hexagonal InBi (indium monobismuthide) (P6_3/mmc); DFT-LDA; bulk modulus B: 53 GPa
BaCd2P2 (P-3m1); DFT (PBE); bulk modulus B: 51 GPa
orthorhombic TiCoCuAl (Pmmm); MACE-MPA-0 (machine-learned potential); bulk modulus B: 149 GPa
hexagonal PdZn3 (P-6m2); DFT-LDA; bulk modulus B: 150 GPa
orthorhombic MnFe2Co3 (Cmmm); PET-OMat-S (machine-learned potential); bulk modulus B: 169 GPa
cubic GdPtHgCd (F-43m); DFT (PBE); bulk modulus B: 83 GPa
TiP-type zirconium monoarsenide (P6_3/mmc); PET-OMat-S (machine-learned potential); bulk modulus B: 115 GPa
cubic ScHfNi4 (F-43m); PET-OMat-S (machine-learned potential); bulk modulus B: 159 GPa